* monoclinic Pt<sub>2</sub>PSb<sub>2</sub>Cl [P2<sub>1</sub>, #4]: PET-OMat-S (machine-learned potential) (remark: without LO-TO splitting) highest Γ-point phonon frequency 320 cm⁻¹
* rhombohedral Nb<sub>6</sub>Ti<sub>7</sub> [R-3m, #166]: PET-OMat-S (machine-learned potential) (remark: without LO-TO splitting) highest Γ-point phonon frequency 358 cm⁻¹
* orthorhombic MnVCo<sub>3</sub>Ni<sub>3</sub> [Amm2, #38]: PET-OMat-S (machine-learned potential) (remark: without LO-TO splitting) highest Γ-point phonon frequency 277 cm⁻¹
* tetragonal Mg<sub>4</sub>LaGe<sub>3</sub> [P4/mmm, #123]: PET-OMat-S (machine-learned potential) (remark: without LO-TO splitting) highest Γ-point phonon frequency 275 cm⁻¹
* monoclinic Cs<sub>2</sub>BiSbO<sub>4</sub> [C2, #5]: r2SCAN (remark: without LO-TO splitting) highest Γ-point phonon frequency 614 cm⁻¹
* tetragonal BAl<sub>4</sub>P<sub>4</sub>As [I-4, #82]: GFN1-xTB (tight binding) (remark: without LO-TO splitting) highest Γ-point phonon frequency 509 cm⁻¹
* tetragonal AgBiS<sub>2</sub> [P4mm, #99]: r2SCAN (remark: without LO-TO splitting) highest Γ-point phonon frequency 308 cm⁻¹
* orthorhombic Li<sub>5</sub>NI<sub>2</sub> [Immm, #71]: PBEsol (remark: without LO-TO splitting) highest Γ-point phonon frequency 618 cm⁻¹